compound, symmetry, system, theory, remark, result
gaseous Si(nPr)(OMe)2⁻, -, "singlet, anion of: dimethoxo(propyl)silicon", ωB97X-D3(BJ), -, Si-C distance (center to ligand) 1.948 Å; Si-O distance (center to ligand) 1.748 Å; smallest C-Si-O angle 93 degrees; largest C-Si-O angle 100 degrees; O-Si-O angle 100 degrees
polar orthorhombic (Pca21) ZrO2 with Ti on 6.25% of the cation sites, -, "(111) film at +3% biaxial strain, one quasi-random Zr30Ti2O64 cell, uniform polarization reversal with the polar and spacer layers swapping roles", r²SCAN+rVV10, the polar phase is strongly distorted, mean travel of the anions relative to the cations 0.395 Å; effective charge of an anion over its travel -1.93 e
amorphous In-Zn oxide (In:Zn = 1:1), -, "O atom (bonded to 3 In and 1 Zn; 3.92 Å from the defect) at an O vacancy holding one H (charge -1; as H on metal; the missing O was bonded to 4 In; nearest metals In at 1.9 Å, In at 2.1 Å, In at 2.3 Å, In at 2.6 Å and Zn at 3.1 Å)", LAK on r²SCAN geometries, "such values missed their lab check; a learned potential made the glass; it may ionize in a larger cell; metals trap two of the electrons, and in HSE06 such forms are almost never as stable as charge +1", quadrupole coupling C_Q of ¹⁷O -2.08 MHz
cubic Si, Fd-3m, "Si-site N impurity at the Frank partial bounding an extrinsic stacking fault, Burgers vector 1/3⟨111⟩, line along ⟨110⟩, fault plane (111), core structure: 5/7 ring, with every atom fourfold, one defect per 15.4 Å of line", HSE06 on r²SCAN geometries, the same calculation in r2SCAN missed its lab check, "binding energy to the dislocation (positive if they attract, Fermi level 0.19 eV above the valence band) 2.28 eV; binding energy to the dislocation (positive if they attract, Fermi level 0.8 eV above the valence band) 2.48 eV"